First-principles data

## CoCuNiW (F-43m, No. 216), using the WRhCoCu cell parameters
MGGAC results
remark: doubtful
net magnetic moment: 0.5 μB/atom